Computed values

With HSE06, we obtain for a three-Ga-backed N dangling-bond trap near Si₃N₄ on polar-face Al₀.₂₅Ga₀.₇₅N (0.9 Å into the Al0.25Ga0.75N from interface 2, the N face, (000-1), of Al0.25Ga0.75N against Si3N4, total charge 0, reaction: N-H + H′2 → N-H′ + HH′) (remark: one path at one site in one model; an end point may not be fully relaxed; more than one step, with one saddle converged; not checked against measurements) an activation energy of the forward reaction of 0.84 eV.
Calculations on a-HfO₂/a-InGaZnO₄ interface with a nearby oxygen vacancy (2.0 Å into the amorphous InGaZnO4 from interface 2, total charge 0, reaction: the O vacancy + H2 → 2 H on its cations) with HISS (remark: one path at one site in one model; not checked against measurements) yield an activation energy of the forward reaction of 0.99 eV, an activation energy of the reverse reaction of 1.29 eV and an energy of the final state relative to the initial state of -0.30 eV.
With HISS, we obtain for an O3≡Si• dangling bond near the SiO₂/Si(110) interface (4.3 Å into the amorphous SiO2 from interface 2, total charge 0, reaction: Si• + HF → Si-F + H) (remark: one path at one site in one model; the released atom ends up bonded, not free; may include a change elsewhere in the stack; the reactants have a lower arrangement; not checked against measurements) an activation energy of the forward reaction of 0.54 eV.
Calculations on an O vacancy near the interface of amorphous Al₂O₃ on cubic bixbyite In₂O₃(001) (1.2 Å into the amorphous Al2O3 from interface 1, total charge +2, reaction: H in the O vacancy + H on a nearby anion → the vacancy + H2) with r²SCAN (remark: one path at one site in one model; the reactants have a lower arrangement; not checked against measurements) yield an activation energy of the forward reaction of 0.63 eV and an energy of the final state relative to the initial state of 0.23 eV.
Calculations on a near-interface Si dangling bond with three C back-bonds at SiO₂ on both polar faces of 4H-SiC, in model 3 (0.6 Å into the 4H-SiC from interface 1, the Si face, (0001), of 4H-SiC against SiO2, total charge 0, reaction: Si• + H2 → Si-H + H) with r²SCAN+rVV10 (remark: one path at one site in one model; the released atom ends up bonded, not free; the reactants have a lower arrangement; the same calculation in HSE06 missed its lab check) yield an activation energy of the forward reaction of 0.38 eV and an energy of the final state relative to the initial state of -1.75 eV.
With HSE06, we obtain for a Ga dangling bond with two As and one O back-bond near the Al₂O₃/Ga-terminated GaAs(001) interface (0.8 Å into the GaAs from interface 1, the upper cation-terminated (001) face of GaAs against Al2O3, total charge +1, reaction: Ga-H + H on an anion → bare Ga + H2) (remark: one path at one site in one model; not checked against measurements) an activation energy of the forward reaction of 0.77 eV, an activation energy of the reverse reaction of 0.06 eV and an energy of the final state relative to the initial state of 0.71 eV.
With RPBE, we obtain for an O3≡Ge• dangling bond near the GeO₂/Ge(001) interface (3.7 Å into the amorphous GeO2 from interface 2, total charge 0, reaction: Ge-H + HF → Ge-F + H2) (remark: one path at one site in one model; not checked against measurements) an activation energy of the forward reaction of 1.77 eV, an activation energy of the reverse reaction of 1.90 eV and an energy of the final state relative to the initial state of -0.13 eV.
With RPBE, we obtain for near-interface trivalent silicon (two Si back bonds, one O back bond), HfO₂/SiO₂ bilayer on Si(001) (0.5 Å into the Si from interface 4, the lower (001) face of Si against SiO2, total charge 0, reaction: Si• + H2O → Si-OH + H) (remark: one path at one site in one model; the released atom ends up bonded, not free; not checked against measurements) an activation energy of the forward reaction of 1.23 eV, an activation energy of the reverse reaction of 1.31 eV and an energy of the final state relative to the initial state of -0.08 eV.